1. Au₂Sr (Imma, #74), r2SCAN structure, axes a < b < c: r²SCAN + spin-orbit coupling ballistic-limit conductance per cross-sectional area, current crossing the (111) plane 0.403 ×10¹⁵ S/m²
2. Hf2Hg (I4/mmm), r2SCAN structure: r2SCAN meta-GGA (remark: the lattice has imaginary phonons at 295 K in one or more functionals) ballistic-limit conductance per cross-sectional area, current crossing the (001) plane 0.406 ×10¹⁵ S/m², ballistic-limit conductance per cross-sectional area, current crossing the (100) plane 0.557 ×10¹⁵ S/m², ballistic-limit conductance per cross-sectional area, current crossing the (110) plane 0.599 ×10¹⁵ S/m², ballistic-limit conductance per cross-sectional area, current crossing the (101) plane 0.547 ×10¹⁵ S/m², ballistic-limit conductance per cross-sectional area, current crossing the (111) plane 0.591 ×10¹⁵ S/m²